Calculated properties

According to MACE-MPA-0 (machine-learned potential), a sheet of TaSe2 (-0.75% uniaxial strain along a shortest lattice vector) (remark: without LO-TO splitting) has a highest zone-center phonon of 248 cm-1.
According to DFT (PBE), palladium monoselenide [P6$_{3}$/mmc] (ε_[0001] = +2%, uniaxial) has a mean Fermi velocity of 4.278 10⁵ m/s, an energy relative to the unstrained cell of 2.061 meV/atom and a uniaxial stress, positive in tension of 1.726 GPa.
At the DFT (PBEsol) level, In2 N5 Sc2 Y1 [Immm] shows a volume of 12.4 Å³/atom.
At the DFT (LDA) level, Ag1 Au2 Co1 [Pmm2] (+1% isotropic strain within the (001) plane) shows a density of states within about 0.2 eV of the Fermi level of 1.189 states/eV per atom, a mean Fermi velocity of 2.518 10⁵ m/s, a spin polarisation near the Fermi level of -73.04 % and a largest spin moment on one atom of 1.766 μB.
According to rSCAN, Ag2 Al1 Cu2 [R3m] (ε_[0001] = +2.4%, uniaxial) (remark: doubtful: the k-mesh, or the interpolation on it, may be too coarse) has a density of states within about 0.2 eV of the Fermi level of 0.268 states/eV per atom.
At the DFT (LDA) level, In3Al3PAs5 [P3m1] (+3% biaxial strain in the (0001) plane) (remark: doubtful) shows an energy relative to the unstrained cell of 18.52 meV/atom.
According to DFT (r2SCAN), W3Hf2Si10 [C2/m] has a mean distance from the Hf site to its 10 nearest neighbours of 2.714 Å.
According to DFT (PBE), a freestanding sheet of S1 Se1 Sn1 has a formation energy of -0.34 eV/atom.